| compound | space group | theory | volume [Å³/atom] |
|---|---|---|---|
| CePI | C2/m, no. 12 | r²SCAN+rVV10 | 32.9 |
| Ag3MnS4 | I-42m, no. 121 | r²SCAN | 21.6 |